First-principles data

Q: What does r²SCAN+rVV10 give for gamma-In₂Se₃?
A: The density is 5.35 g/cm³, the energy above competing phases is -21 meV/atom and the cohesive energy is 3.34 eV/atom.
In experiments on In2Se3 (P63/mmc), the density is 5.67 g/cm³. In experiments on In2Se3 (phase not stated), the cohesive energy is 3.05 eV per atom (heats of formation).

Task: estimate the r²SCANh result for monoclinic MnAuO₂ [C2/m, monoclinic].
Answer: magnetic moment 0.00 μB per atom

Q: What does r²SCAN with independent particles and HSE06's gap give for Si6O11(C4H10N2)(OH)2 [C2/c] (gap: HSE06, wavelength: 589, thickness: 500)?
A: The spread of the onset of absorption between polarisations is 0.18 eV, the absorption coefficient at 589 nm is 0.00 per μm, the limiting solar efficiency of a film 500 nm thick is 0.0 %, the electronic permittivity by independent particles is 2.15 and the Abbe number is 77.7.

Task: estimate the r²SCAN result for orthorhombic ordered In₀.₅Ga₀.₅AlO₃ [Pna2₁, orthorhombic].
Answer: density 5.38 g/cm³, energy above competing phases 43 meV/atom and cohesive energy 5.54 eV/atom

Task: estimate the r²SCAN+rVV10 result for BaIn2 [Imma].
Answer: bulk modulus 37 GPa

Task: estimate the PBE0 result for monoclinic Y₂ZrO₅ [P2₁/c, monoclinic].
Answer: theoretical least direct gap 6.34 eV, density 5.43 g/cm³ and energy above competing phases 56 meV/atom

Q: What does optB86b-vdW give for monoclinic GeSi₂As₃ [C2/m, monoclinic]?
A: The density is 4.26 g/cm³ and the energy above competing phases is -1 meV/atom.

Task: estimate the r²SCAN, against HSE06's band edges result for Sc on Ti's site in Sr4Ti3O10 [I4/mmm].
Answer: defect's donor level, below the conduction-band bottom 3.10 eV, defect's acceptor level, above the valence-band top 0.43 eV and defect's deepest level, from the nearer band edge 0.43 eV